Simulation summary

HSE06@PBE run on Br3Ir (C2/m), nanosheet, 2 layers finished: calculated smallest direct gap = 2.920 eV